DFT results

formula; symmetry; system; measured; method; computed E_gap [eV]
Al5AsP2Sb2(11-20) surface; R3m; 4.1 Å thin film; -; DFT (PBEsol); 1.72
Al2Pd3Zn2; R-3m; -; -; r²SCAN-L; 0.00
FeNaP(101) surface; P4/nmm; 9.8 Å thin film; -; HSE06 hybrid DFT; 0.00
CsAgTeS3; P21/c; (001) surface, 12.2 Å film; bulk CsAgTeS3 (β-KAgTeS3 type): band gap 2.4 eV; HSE06 hybrid DFT; 0.52
Co2Ir3Ru2; C2/m; -; -; PBEsol+DMFT; 0.00
Ba3Sr; C2/m; -; -; r²SCAN+D3(BJ)+SOC; 0.00
CuPd2Zr(100) surface; Pmmn; 9.1 Å thin film; -; r2SCAN meta-GGA; 0.00
CaWO4 (calcium tungsten oxide); P2/c; (010) surface plane, 5.8 Å thin film; -; MGGAC; 5.13